Computed values

Task: estimate the DD-RSH-CAM result for Si on B's site in Al7BN8 in Cm (an ordered alloy) (remark: this charge state isn't settled).
Answer: d$_{min}$(Si–N), q = +1 1.77 Å, Δr(Si) from the lattice site, q = +1 0.04 Å, d$_{min}$(Si–N), q = -1 1.75 Å and Δr(Si) from the lattice site, q = -1 0.07 Å

Q: What does LDA give for anatase TiO2 with 4 Y for Ti and 2 O vacancies in 8 formula units (lowest arrangement found, stress-free, space group C2/c, the ideal anatase cell's axes a ≤ b) (remark: not checked against measurements; the anatase cell is probably only metastable; the anatase cell is partly reconstructed)?
A: The cell parameter a is 3.662 Å, the cell length b is 3.938 Å, the c-axis length is 10.773 Å, the formula unit volume V$_{fu}$ is 38.65 Å³ and the maximum deviation of the cell angles from 90° is 5.7 °.